First-principles data

r2SCAN+rVV10 predicts that CuAl2Cl7 (Cc, no. 9) has an energy of formation of -1.58 eV/atom.
r2SCAN+rVV10 gives Cd3B2O4F4 (C2, no. 5) an energy of formation of -2.36 eV/atom.